Simulation summary

1. a shorted capacitor of wurtzite Al0.67Sc0.33N (0001) between Pt(111) electrodes, 8 cation planes thick, ordered alloy with zigzag chains of the rarer cation, fcc Pt strained to fit the film, single domain, with In in place of all the outermost cations at its top interface, polarized away from the top interface, at the interface that the polarization points away from: r2SCAN+rVV10 (remark: not checked against measurements; an interface reacted) areal density of contacts from the film's N to the electrode's Pt 14.5 per nm², shortest length of contacts from the film's N to the electrode's Pt 1.97 Å, mean length of contacts from the film's N to the electrode's Pt 2.01 Å, areal density of contacts from the film's In to the electrode's Pt 7.2 per nm², shortest length of contacts from the film's In to the electrode's Pt 3.06 Å, mean length of contacts from the film's In to the electrode's Pt 3.13 Å